Simulation summary

Crystal  Space group  Functional  Volume [Å³/atom]
TiMnPt2  P4/mmm  WC  14